First-principles data

| formula | case | method | remark | result |
|---|---|---|---|---|
| oxygen vacancy (V_O) in a-In2O3 | structure 2, 180 atoms per cell | r2SCAN meta-GGA | a learned potential made the glass; not checked against measurements; the RPA puts such levels lower in energy; the neutral vacancy may ionise in a larger cell | energy of the conduction band minimum relative to the (+2/0) transition level, between each charge state's most favourable site -0.86 eV |
| chlorine substituting for oxygen in amorphous indium zinc oxide with In:Zn = 1:5 | at the oxygen site with four zinc nearest neighbours at 1.96, 1.99, 2.01 and 2.09 Å prior to defect formation | HSE06 hybrid DFT | a learned potential made the glass; not checked against measurements; one site in one model; one of its charges may have a lower form; the ion has left its site, so it's more like an interstitial near a neutral vacancy; includes a lasting rearrangement of the glass | (−1/+1) CTL below the CBM -1.27 eV |
| interstitial O in amorphous In-Ga oxide (In:Ga = 1:5) | at a site where it rests at charge 0 as a peroxide ion, with O bonded to Ga at 1.97 Å, Ga at 2.01 Å, and O bonded to Ga at 1.95 Å, In at 2.23 Å | HSE06 hybrid DFT | a learned potential made the glass; not checked against measurements, and a related check on crystals missed; the RPA puts such levels lower in energy; one site in one model | (−2/0) CTL below the CBM 1.18 eV |
| oxygen vacancy in low-density amorphous InGaZnO4 (4.75 g/cm³) | avg. over sites | HSE06 hybrid DFT | a learned potential made the glass; not checked against measurements; the RPA puts such levels lower in energy | (0/+2) CTL below the CBM 0.40 eV; energy separation EC − ET for the +2/0 transition, each charge state having made any downhill hop 0.28 eV |
| O interstitial in amorphous In-Ga-Zn-O (In:Ga:Zn = 1:2:1) | at a site where it rests at charge 0 as a peroxide ion, with O bonded to Ga at 1.93 Å, Zn at 1.99 Å, and O bonded to Ga at 1.84 Å | HSE06 (relaxed in HSE06) | a learned potential made the glass; not checked against measurements, and a related check on crystals missed; one site in one model | (−1/0) CTL below the CBM 0.84 eV; (−2/−1) CTL below the CBM 1.54 eV; (−2/0) CTL above the VBM 1.73 eV; (−1/0) CTL above the VBM 2.08 eV; (−2/−1) CTL above the VBM 1.38 eV |
| tetragonal perovskite BTO | Zr_{Ba} center | HSE06 hybrid DFT | the perfect host is probably unstable at 0 K; less sure for a partly filled d or f shell; the host's gap is unsure | (+1/+2) CTL below the CBM 0.06 eV |
| ζ-niobium(V) oxide | Ta_{i} center | HSE06 hybrid DFT | not converged with the cell's size; a lower state may be missing; spin-orbit coupling matters here, and is left out; less sure for a partly filled d or f shell; a charge may not be stable; the host's gap is unsure; the guest may have taken a host atom's site; this method missed its lab check | (+1/+2) CTL below the CBM 0.48 eV |
| interstitial H in amorphous In-Mg oxide (In:Mg = 5:1) | mean over samples | HSE06 (relaxed in HSE06) | a learned potential made the glass; not checked against measurements; the RPA puts such levels lower in energy | charge transition level ε(+1/-1) below the CBM using the lowest-energy site of each charge state (-1 state restricted to the hydride) -1.24 eV |